Simulation summary

Task: estimate the PBEsol result for AgBO₂ (space group I4̄2d, tetragonal) (remark: doubtful).
Answer: direction-averaged hole mass mh (harmonic mean) 2.329 m₀

Task: estimate the WC result for HgMgO₂ (space group R3̄m, rhombohedral).
Answer: direction-averaged hole mass mh (harmonic mean) 1.305 m₀, elastic constant C11 139.6 GPa, elastic constant C12 47.70 GPa, elastic constant C13 57.03 GPa and elastic constant C33 395.5 GPa

Task: estimate the r2SCAN+D3(BJ)-ATM result for Na7LiS4 (space group Pm).
Answer: direction-averaged hole mass mh (harmonic mean) 0.887 m₀ and enthalpy of mixing ΔH_mix from the Pnma end members Li₂S and Na₂S -1.530 meV atom⁻¹

Q: What does PBEsol give for H₅NaRb₄ (space group R3̄m, rhombohedral) (remark: doubtful)?
A: The direction-averaged hole mass mh (harmonic mean) is 1.458 m₀.